PBEsol gives Pt5Cu3Al2 in C2/m an electronic density of states near the Fermi level (within about 0.4 eV) of 0.495 states/eV per atom. AM05 predicts that Mn₃AlC in Pm-3m (remark: doubtful: the k-mesh, or the interpolation on it, may be too coarse) has an electronic density of states near the Fermi level (within about 0.4 eV) of 0.921 states/eV per atom and an electron spin polarization in an energy window around E_F of -27.13 %.